Formula  Case  Method  Remark  Atomic binding energy to the surface, referenced to the atom in vacuum (positive if bound) [eV]
one silver atom adsorbed on a 1T-phase HfS2 monolayer  unreacted with the surface  DFT-PBEsol  the same calculation in r2SCAN+rVV10 missed its lab check  1.70
lone zinc adatom on the bare (-111) facet of monoclinic-phase HfO2  unreacted with the surface  HSE06+D3(BJ)//r2SCAN+rVV10  the same calculation in r2SCAN+rVV10 missed its lab check  0.45